Computed values

1. CH3OH adsorbed on Ir(211) precovered with 1.8 CH2CHCH2 per nm², 1.09 nm² cell: rev-vdW-DF2 net Bader charge on the adsorbate 0.05 e, work function change on adsorption -0.20 eV, highest harmonic wavenumber of the adsorbate 3241 cm-1
2. C₂H₄(ads) on bare β-phase Ga₂O₃(010), adsorbed without dissociation, 0.73/nm²: HSE06-D3//r2SCAN+rVV10 (remark: the surface is metastable, as it has a lower form; a bond of the surface opens) adsorption energy (negative if bound) -2.09 eV
3. Al₂O₃/4H-SiC(0001) interface, Al atom (bonded to 1 H at 1.52 Å and 3 O at 1.74 to 1.80 Å; bonded to the added H; 2.4 Å into the amorphous Al2O3 from the interface at the Si face (0001) of 4H-SiC) at interstitial H (charge -1; 2.9 Å into the amorphous Al2O3 from the interface at the Si face (0001) of 4H-SiC) in a stack: PBEsol ΔSCF on HSE06 geometries (remark: atoms' shifts narrowly missed their lab check; one small model of the interface; includes a wider rearrangement of the stack; the frozen core made Al's shifts 12% off in test molecules) core-level Al 2p binding-energy shift (relative to the same atom without the defect) -1.45 eV, initial-state part of the Al 2p shift (relative to the same atom without the defect) -1.38 eV, final-state (screening) part of the Al 2p shift (relative to the same atom without the defect) -0.07 eV
4. SiFCH₃* dissociation into CH₃* and SiF* on the Si/Ti-terminated Ti₅Si₃(0001) surface: RPBE//rev-vdW-DF2 (remark: not checked against measurements; the program warned about an electronic state) reaction energy (each species adsorbed separately) -0.14 eV